Calculations on monoclinic Ga3Al2PAs4 (Cm) with r2SCAN (remark: doubtful) yield an electron effective mass m* of 0.11 m_e.

Calculations on triclinic ZnPS3 (P-1) with rVV10 yield an electron effective mass m* of 0.40 m_e.

With MVS, we obtain for BaHfS3 (Cmcm) an electron effective mass m* of 0.51 m_e.

With PBEsol, we obtain for monoclinic CaIn2TeS3 (C2) an electron effective mass m* of 0.37 m_e.

With PBEsol, we obtain for monoclinic InSbNb2O8 (C2) an electron effective mass m* of 0.90 m_e.

Calculations on orthorhombic BiNO4 (Aem2) with r2SCAN+D3(BJ) yield an electron effective mass m* of 0.89 m_e.

Calculations on rhombohedral TlBO3 (R-3c) with r2SCAN yield an electron effective mass m* of 0.34 m_e.

Calculations on monoclinic Ca4Ag4Te4ICl3 (Cm) with r2SCAN+D3(BJ) yield an electron effective mass m* of 0.32 m_e.

With PBEsol, we obtain for triclinic NaIBr3 (P-1) (remark: doubtful) an electron effective mass m* of 1.25 m_e.

With HISS, we obtain for orthorhombic Cd2Hg3S3Se2 (Imm2) an electron effective mass m* of 0.10 m_e.

Calculations on a sheet of PoHgSe2 (C2/m) (1 layer) with HSE06+D3 yield an electron effective mass m* of 0.32 m_e.

Calculations on monoclinic Ba2CaGeTe4 (P2/m) with r2SCAN yield an electron effective mass m* of 0.43 m_e.